First-principles data

r²SCAN run on Ag2MgSn3Se4S4 (001) (C2/m) finished: surface energy per unit area = 0.40 J m⁻²
r²SCAN run on Te2O5 (102) (P21) finished: surface energy per unit area = 0.75 J m⁻²
r²SCAN run on Ti2Ru4AlSi (312) (P4/mmm) finished: surface energy per unit area = 2.89 J m⁻²
r²SCAN run on NdCo3Si2 (11-21) (P6/mmm), no spin finished: surface energy per unit area = 1.93 J m⁻²
r²SCAN run on Sc9Ti2Ta2C11 (210) (P-1) finished: surface energy per unit area = 1.50 J m⁻²
r²SCAN run on Hf5As4 (10-11) (P63/mcm) finished: surface energy per unit area = 1.22 J m⁻²
r²SCAN run on V2W2IrPt3 (114) (I-4m2) finished: surface energy per unit area = 2.56 J m⁻²
r²SCAN run on Li2MgZnAs2 (110) (I-42d) finished: surface energy per unit area = 0.65 J m⁻²
r²SCAN run on Fe2Pd5 (C2/c), (010) surface finished: surface energy per unit area = 1.58 J m⁻²
r²SCAN run on Co4Ge3As (Pm), (101) surface finished: surface energy per unit area = 1.61 J m⁻²
r²SCAN+rVV10 run on LuScSb2 (01-12) (P-3m1) finished: surface energy per unit area = 1.19 J m⁻²
r²SCAN run on YInAl2O6 (201) (Pmc21) finished: surface energy per unit area = 1.74 J m⁻²
r²SCAN run on Hf7B10N2 (10-17) (P-6m2) finished: surface energy per unit area = 2.84 J m⁻²
r²SCAN run on PbPa2O6 (0001) (P-31m) (remark: may be polar) finished: surface energy per unit area = 0.97 J m⁻²
r²SCAN run on Mg6PtHf5I36 (10-13) (P321) finished: surface energy per unit area = 0.08 J m⁻²
r²SCAN+rVV10 run on Ba2BiAlSeS4 (011) (Pnma) finished: surface energy per unit area = 0.40 J m⁻²
r²SCAN run on BaSrRhTaO6 (100) (F-43m) finished: surface energy per unit area = 1.34 J m⁻²
r²SCAN run on ZrSn2 (131) (Cmcm) finished: surface energy per unit area = 0.88 J m⁻²
r²SCAN run on α-Al4SiC4 (20-21) (remark: may be polar) finished: surface energy per unit area = 2.07 J m⁻²
r²SCAN run on ZrSn3O8 (110) (Cmmm) finished: surface energy per unit area = 1.42 J m⁻²
r²SCAN run on LiSn4Se8 (211) (F-43m) finished: surface energy per unit area = 0.23 J m⁻²
r²SCAN run on RbIn31 (I4/mmm), (301) surface finished: surface energy per unit area = 0.31 J m⁻²
r²SCAN run on SrTaO3 (112) (I4/mcm) finished: surface energy per unit area = 1.19 J m⁻²
r²SCAN run on Ni4AsTe7 (0001) (P3m1), no spin finished: surface energy per unit area = 0.13 J m⁻²